crystal  symmetry  system  method  result
ordered Mg$_{0.625}$Zn$_{0.375}$Se  Cmm2  substitutional Bi on the Zn site (site 2 of 2), substitution level 1/6  DFT-HSE06  lattice constant a 8.357 Å; lattice constant b 8.287 Å; lattice constant c 11.96 Å; mean distance from the doped site to its 4 nearest neighbours 2.909 Å; change in volume per atom 3.268 %
TaV$_{2}$Ru  F$\bar{4}$3m  -  DFT-r2SCAN  lattice constant a 6.128 Å
RuTlF$_{6}$  R$\bar{3}$  substitutional Co on the Ru site, substitution level 1/4  DFT-r2SCAN  lattice constant a 5.448 Å; lattice constant c 15.25 Å; mean distance from the doped site to its 6 nearest neighbours 1.766 Å; change in volume per atom -4.168 %
Sr2PbO4-type Cd$_{2}$SnO$_{4}$  -  substitutional P on the Sn site, substitution level 1/4  DFT-r2SCAN  lattice constant a 5.570 Å; lattice constant b 9.884 Å; lattice constant c 3.141 Å; mean distance from the doped site to its 6 nearest neighbours 1.778 Å; change in volume per atom -2.642 %
SrTiF$_{5}$  C2/c  substitutional Zr on the Ti site, substitution level 1/4  DFT-r2SCAN  lattice constant a 6.816 Å; lattice constant b 7.255 Å; lattice constant c 7.701 Å; mean distance from the doped site to its 6 nearest neighbours 2.024 Å; change in volume per atom 1.764 %
Sr$_{2}$IrNiO$_{6}$  I4/m  -  DFT-r2SCAN  lattice constant a 5.514 Å; lattice constant c 7.938 Å
GdBiO4  P21/c  -  DFT-PBEsol  lattice constant a 7.739 Å; lattice constant b 5.482 Å; lattice constant c 7.752 Å; density 8.742 g/cm³; mean distance to the nearest neighbour 2.126 Å; β of the conventional cell 96.30 °
Zr$_{5}$Cu$_{2}$Al  C2/m  -  DFT-r2SCAN  lattice constant a 6.122 Å; lattice constant b 6.123 Å; lattice constant c 8.689 Å
Hg$_{2}$Zn$_{5}$Se$_{2}$Te$_{5}$  P1  -  DFT-r2SCAN  lattice constant a 4.314 Å; lattice constant b 7.491 Å; lattice constant c 12.96 Å
ordered Mg$_{0.8}$Zn$_{0.2}$In  P4/mmm  -  DFT-PBEsol  lattice constant a 3.175 Å; lattice constant c 21.70 Å; density 5.592 g/cm³; mean distance to the nearest neighbour 3.105 Å; shortest distance between two atoms 3.026 Å
ordered HgS$_{0.25}$Te$_{0.75}$  P$\bar{4}$m2  substitutional Sb on the Te site (site 2 of 2), dopant: Sb, 8.33%  DFT-r2SCAN  lattice constant a 4.536 Å; lattice constant c 12.85 Å; mean distance from the doped site to its 4 nearest neighbours 2.740 Å; change in volume per atom -0.072 %
LaFe$_{3}$Ge$_{2}$  P6$_{3}$/mmc  substitutional In on the Ge site, substitution level 1/12  DFT-PBEsol  lattice constant a 4.013 Å; lattice constant c 14.07 Å; mean distance from the doped site to its 4 nearest neighbours 2.557 Å; change in volume per atom 1.595 %